tetragonal AuI (P4_2/ncm), +4.5% isotropic strain within the (001) plane by PBE+D3(BJ) → lowest zone-center optical phonon frequency (negative if imaginary) 20.79 cm⁻¹, average high-frequency dielectric constant 6.716, orientationally averaged refractive index in the long-wavelength limit 2.591
cinnabar-type HgSe, cell parameters taken from HgS by PET-OMat-S+D3(BJ) (machine-learned potential) → lowest zone-center optical phonon frequency (negative if imaginary) 36.13 cm⁻¹
monoclinic Ru2PtIrSi4 (Pm) by MACE-MPA-0 (machine-learned potential) → lowest zone-center optical phonon frequency (negative if imaginary) 80.10 cm⁻¹
tetragonal MgGeSi2P4 (I-4) by PET-OMat-S (machine-learned potential) → lowest zone-center optical phonon frequency (negative if imaginary) 101.7 cm⁻¹
orthorhombic Ni2Fe3 (Immm) by MACE-MPA-0 (machine-learned potential) → lowest zone-center optical phonon frequency (negative if imaginary) 96.23 cm⁻¹
LaLuAl2O6 (I-42m), at 1.5 GPa by DFT (PBE) → lowest zone-center optical phonon frequency (negative if imaginary) -151.2 cm⁻¹
B3N2P (Amm2) by MACE-MPA-0+D3(BJ) (machine-learned potential) → lowest zone-center optical phonon frequency (negative if imaginary) -302.7 cm⁻¹
2H-WSe2, pressure: 1.5 GPa by optB88-vdW → lowest zone-center optical phonon frequency (negative if imaginary) 29.35 cm⁻¹